First-principles data

Q: What does B1WC give for gamma-Ba4Ta2O9 (#176) (+2.4% uniaxial strain along [1-100])?
A: The calculated band gap is 5.5 eV.

Q: What does LDA give for Pt2Pd2Co5 (C2/m)?
A: The magnetic moment is 1.1 μB per atom.

Q: What does LDA give for Bi2TeI (R-3m)?
A: The average volume per atom is 36 A^3/atom.

Q: What does PBEsol give for Nb4CrMoB4 (#83)?
A: The K_0 is 278 GPa.